Calculated properties

Calculations on Mn5Ga2Si (space group I4/mmm) with DFT (PBEsol) (remark: doubtful: the cells may be in different spin or electronic states, so their differences needn't come from the stated change) yield a volume of 12.0 Å³ per atom.